First-principles data

At the RPBE level, O2 adsorbed on bare Al(111) (coverage 0.91 per nm², reacted: split into 2 × O (on Al), 1 O-O bond opened) (remark: the same calculation in r2SCAN+rVV10 missed its lab check) shows an E$_{ads}$ for reactive adsorption from the gas phase (negative if exothermic) of -8.21 eV. According to HSE06 (relaxed in HSE06) + transition-state theory with r2SCAN prefactors, H at an interstitial site in amorphous In-Ga-Zn oxide (In:Ga:Zn = 1:3:6 at. ratio) (154-atom sample no. 5) (remark: a learned potential made the glass; the activation energy is too high, to judge by measurements) has an Arrhenius E$_a$ of defect diffusivity D, charge +1, 100–400 °C of 1.12 eV and a log D$_0$ (base 10, D$_0$ in cm²/s) from the Arrhenius relation D = D$_0$ exp(-E$_a$/kT), q = +1, 100 to 400 °C of -2.2. According to transition-state theory on rev-vdW-DF2//r2SCAN+rVV10, the reaction N-SiH2I* + NH3 → N-SiH2(NH2)* + HI (co-reactant's ligand exchange; following N-H* + SiH2I2 → N-SiH2I* + HI; the grafted Si is bonded to one NH of the surface) on β-Si$_3$N$_4$(0001) with mixed NH$_2$ (6.0 per nm²) and NH (6.0 per nm²) termination (1.50 nm² cell) (remark: r2SCAN+rVV10 missed its lab check on barriers; the products lie above the transition state) has a log10 of the gas-surface reaction rate in s⁻¹ per free site at a reactant gas pressure of 1 Torr and 100 °C of -0.7, a log10 of the gas-surface reaction rate in s⁻¹ per free site at a reactant gas pressure of 1 Torr and 200 °C of -0.1, a log10 of the gas-surface reaction rate in s⁻¹ per free site at a reactant gas pressure of 1 Torr and 300 °C of 0.3, a log10 of the gas-surface reaction rate in s⁻¹ per free site at a reactant gas pressure of 1 Torr and 400 °C of 0.6, a log10 k$_{ads}$→TS (k in s⁻¹) at 100 °C of 5.6 and a log10 k$_{ads}$→TS (k in s⁻¹) at 200 °C of 6.8. According to PBEsol, the rutile phase of TiO$_2$ ((101) film at -0.5% biaxial strain, space group P21/c, the ideal rutile cell's axes) (remark: the same calculation in PBEsol on the r2SCAN+rVV10 structure missed its lab check; its symmetry isn't settled) has an optical dielectric constant ε$_{opt}$ (E ∥ a) of 7.39, an ion-clamped dielectric constant along b of 7.38 and a c-axis electronic dielectric constant of 8.82.